PBEsol gives BHf₄N₃ (Pm3̄m, No. 221) a density of states within about 0.2 eV of the Fermi level of 0.278 states/eV per atom, a shear modulus (Hill average) of 177.6 GPa, a Young's modulus (Hill average) of 434.1 GPa, an elastic constant C11 of 557.6 GPa, an elastic constant C12 of 112.0 GPa and an elastic constant C44 of 152.5 GPa.
r2SCAN predicts that La2AuCu (P4/mmm) has a density of states within about 0.2 eV of the Fermi level of 0.829 states/eV per atom, a mean Fermi velocity of 4.598 10⁵ m/s, a Drude plasma energy (mean over directions) of 5.099 eV, a Drude plasma energy (in the basal plane) of 5.262 eV, a Drude plasma energy (along c) of 4.756 eV and a resistivity times mean free path, ρλ (mean over directions) of 11.86 10⁻¹⁶ Ω m².
mBEEF gives NSr₃Zn (Pm3̄m, No. 221) a density of states within about 0.2 eV of the Fermi level of 0.684 states/eV per atom.
r2SCAN gives Hf₂In₂N (R3̄m, No. 166) (lattice parameters set to Ti₂In₂N values) a density of states within about 0.2 eV of the Fermi level of 0.344 states/eV per atom.